First-principles data

crystal & space group & system & method & remark & result \\
\hline
BaZn2Ge2 & Fmmm & - & DFT (PBEsol) & doubtful: it relaxed to a cell whose proportions differ from the given one's by over 8% & ΔEf -0.43 eV/atom \\
TaPd5 & C2/m & - & DFT (PBEsol) & without LO-TO splitting & highest Γ-point phonon frequency 217 1/cm \\
Hg7Se5Te2 & R3m & - & DFT (r2SCAN) & - & ΔEf -0.23 eV/atom \\
ordered Hf0.5Ti0.5Ge2 & Amm2 & +2.4% (001) biaxial strain & DFT (r2SCAN) & - & volume 17.4 Å³/atom \\